Computed values

Compound	System	Theory	Remark	Activation energy barrier (Ea) [eV]	Reverse activation energy from the adsorbed products [eV]
α-cristobalite SiO2(101) with 4.9 single silanols per nm²	reaction O-H* + O-WF5* → (O)2WF4* + HF (later ligand exchange; following O-H* + WF6 → O-WF5* + HF; the grafted W is bonded to one O of the surface), 1.63 nm² cell	r²SCAN+rVV10	this method missed its lab check on barriers	1.22	0.39